First-principles data

clean Si(111)-2 × 2 bearing adatoms, band of the symmetric C-H stretch of CH3 bonded to Si (one mode per cell) at the reacting site after the step SiH3CH3(g) → SiH2CH3* + H* (at an adatom and the nearest rest atom (bare Si and bare Si)), 1.5 nm² per periodic cell
functional: rev-vdW-DF2
remark: not checked against measurements; the product may have lower forms
out-of-plane IR intensity per cell: 1.2 km/mol

a-SiO₂ (4.1 OH/nm²), band of the symmetric C-H stretch of CH3 bonded to C (2 modes per cell) at the reacting site after the step O-H* + SiMe3(NEt2) → O-SiMe2(NEt2)* + CH4, 1.5 nm² per periodic cell
functional: DFT-PBEsol
remark: not checked against measurements; one small patch, and a learned potential made the glass; the product may have lower forms
out-of-plane IR intensity per cell: 9.9 km/mol